Compound  Space group  System  Functional  Remark  Result
Ca3ZnN  Pm-3m  -  MGGAC  -  average DOS within approximately ±0.4 eV of the Fermi level 0.546 states/eV per atom
AlB2-type yttrium diboride  -  Pd atom occupying an Y lattice site, 1/18 substitution  DFT (PBEsol)  -  average DOS within approximately ±0.4 eV of the Fermi level 0.330 states/eV per atom
magnesium zirconium rhodium germanide (Mg₂ZrRh₄Ge)  P4/mmm  Nb atom occupying a Zr lattice site, 1/4 substitution  DFT (r2SCAN)  -  average DOS within approximately ±0.4 eV of the Fermi level 0.319 states/eV per atom
titanium tantalum carbide (Ti₅Ta₃C₄)  R3m  neutral Ti vacancy (site 3 of 3), 24 atoms per supercell  DFT (r2SCAN)  doubtful: the average over energy may be far from the value at the Fermi level itself, and can even change the other way  average DOS within approximately ±0.4 eV of the Fermi level 0.562 states/eV per atom
rhodium manganese selenide (RhMn₃Se₈)  P3̄m1  -  DFT (PBEsol)  -  average DOS within approximately ±0.4 eV of the Fermi level 0.440 states/eV per atom; DOS spin polarization near E_F 12.88 %; maximum local spin moment 3.317 μB
cubic perovskite strontium ferrate(IV)  Pm3̄m  Ru atom occupying a Fe lattice site, 1/7 substitution  DFT (PBEsol)  doubtful: the cell isn't fully relaxed  average DOS within approximately ±0.4 eV of the Fermi level 0.367 states/eV per atom; DOS spin polarization near E_F -7.97 %; total magnetic moment per cell 17.7 μB; maximum local spin moment 2.670 μB
La-Ag-Ni-Ga compound La₃Ag₂NiGa₃  P6̄2m  -  DFT (PBEsol)  -  average DOS within approximately ±0.4 eV of the Fermi level 0.716 states/eV per atom
vanadium selenide (V₅Se₄)  I4/m  -  WC  -  average DOS within approximately ±0.4 eV of the Fermi level 0.778 states/eV per atom
Mg-Sc-Ag compound MgSc₄Ag₅  P4/mmm  -  DFT (PBEsol)  -  average DOS within approximately ±0.4 eV of the Fermi level 0.868 states/eV per atom
Pd-Cu-Al compound Pd₅CuAl₆  P2/m  neutral Pd on the Al site (8-fold site), 24 atoms per supercell  DFT (PBEsol)  -  average DOS within approximately ±0.4 eV of the Fermi level 0.304 states/eV per atom
C15 TaV2  Fd-3m  -  DFT (PBEsol)  -  average DOS within approximately ±0.4 eV of the Fermi level 1.305 states/eV per atom
rutile vanadium dioxide  P4₂/mnm  -  hybrid DFT (HSE06)  -  average DOS within approximately ±0.4 eV of the Fermi level 0.029 states/eV per atom; DOS spin polarization near E_F 99.92 %; maximum local spin moment 0.893 μB
nickel boride (Ni₇B₃)  P6₃mc  neutral interstitial C atom, 40 atoms per supercell  hybrid DFT (HSE06)  -  average DOS within approximately ±0.4 eV of the Fermi level 0.325 states/eV per atom
titanium zinc oxide (Ti₂ZnO)  P2₁/m  neutral interstitial Ti, 32 atoms per supercell  DFT (r2SCAN)  -  average DOS within approximately ±0.4 eV of the Fermi level 0.597 states/eV per atom
GaMgBi2  P4/mmm  -  DFT (r2SCAN)  doubtful  average DOS within approximately ±0.4 eV of the Fermi level 0.438 states/eV per atom
Sc-Pd-Cu compound Sc₃Pd₂Cu  P3̄m1  -  r2SCAN+SOC  -  average DOS within approximately ±0.4 eV of the Fermi level 0.659 states/eV per atom
B11 AuTi  -  Cd atom occupying an Au lattice site, 1/16 substitution  DFT (r2SCAN)  -  average DOS within approximately ±0.4 eV of the Fermi level 0.527 states/eV per atom
manganese nickel germanide (Mn₂NiGe)  P4/mmm  neutral Mn on the Ge site, 32 atoms per supercell  r2SCAN+rVV10  -  average DOS within approximately ±0.4 eV of the Fermi level 0.636 states/eV per atom; DOS spin polarization near E_F -25.45 %; total magnetic moment per cell 64.75 μB; maximum local spin moment 3.765 μB
Co-Ni-Al compound Co₃NiAl₄  P4/mmm  Mn atom occupying a Co lattice site (site 2 of 2), 1/12 substitution  DFT (PBEsol)  -  average DOS within approximately ±0.4 eV of the Fermi level 0.555 states/eV per atom; DOS spin polarization near E_F 1.80 %; maximum local spin moment 0.083 μB
Nb-Mo-Pt-Al compound NbMo₂Pt₄Al₄  Cm  neutral Mo vacancy (next to 6 Al and 6 Pt), 33 atoms per supercell  hybrid DFT (HSE06)  doubtful: the average over energy may be far from the value at the Fermi level itself, and can even change the other way  average DOS within approximately ±0.4 eV of the Fermi level 0.338 states/eV per atom
Mg2TiPd9  P4/mmm  W substituting for Ti, 1 in 4  r2SCAN+SOC  -  average DOS within approximately ±0.4 eV of the Fermi level 0.753 states/eV per atom
platinum palladium arsenide (PtPd₅As)  P4/mmm  -  DFT (PBEsol)  -  average DOS within approximately ±0.4 eV of the Fermi level 0.837 states/eV per atom
MnCo4Pd  P2/m  -  DFT (PBEsol)  -  average DOS within approximately ±0.4 eV of the Fermi level 1.058 states/eV per atom; DOS spin polarization near E_F -33.85 %; maximum local spin moment 2.975 μB
D011 nickel trialuminide  -  -  v2-sregTM  -  average DOS within approximately ±0.4 eV of the Fermi level 0.286 states/eV per atom
AlMo₄Si₃Ge₄  Imm2  -  hybrid DFT (HSE06)  -  average DOS within approximately ±0.4 eV of the Fermi level 0.262 states/eV per atom
lanthanum tantalum oxide (La₆TaO₁₂)  R3̄  neutral interstitial H atom, 38 atoms per supercell  DFT (PBEsol)  -  average DOS within approximately ±0.4 eV of the Fermi level 0.689 states/eV per atom
tantalum niobium molybdenum sulfide (TaNb₂MoS₈)  Pmm2  neutral Nb vacancy (site 1 of 2), 24 atoms per supercell  DFT-LDA  -  average DOS within approximately ±0.4 eV of the Fermi level 0.509 states/eV per atom
titanium platinum sulfide (TiPtS₄)  P3̄m1  -  vdW-DF2  -  average DOS within approximately ±0.4 eV of the Fermi level 0.203 states/eV per atom
Mo-Pt-Pd compound MoPt₆Pd  P4/mmm  -  DFT (PBEsol)  -  average DOS within approximately ±0.4 eV of the Fermi level 0.966 states/eV per atom
AlGa₇N₅P₃  P3m1  As atom occupying a N lattice site (site 5 of 5), 1/15 substitution  hybrid DFT (HSE06)  -  average DOS within approximately ±0.4 eV of the Fermi level 0.023 states/eV per atom
NiTeO  P4/nmm  Al atom occupying a Ni lattice site, 1/8 substitution  HISS  -  average DOS within approximately ±0.4 eV of the Fermi level 0.116 states/eV per atom; DOS spin polarization near E_F -3.15 %; maximum local spin moment 1.744 μB
Fe5Al8  I-43m  -  LAK  -  average DOS within approximately ±0.4 eV of the Fermi level 0.403 states/eV per atom; DOS spin polarization near E_F -35.58 %; maximum local spin moment 2.328 μB